Computed values

originally adsorbate-free Si(100) with buckled dimer rows in p(2×2) order, with 1.7 Br nm⁻² added by adsorption, reaction 1/2 Br2(g) → Br(surface), cell area 1.18 nm² / HSE06//r2SCAN+rVV10 (remark: r2SCAN+rVV10 missed its lab check on metals) / cumulative average reaction energy up to this coverage, starting from zero -2.30 eV
the gas-phase dissociative electron attachment e⁻ + TeEtF → TeF + C2H5⁻ / B2GP-PLYP-D3(BJ)//ωB97X-D3(BJ) (remark: not checked against measurements) / reaction threshold energy from thermochemistry at 0 K 2.53 eV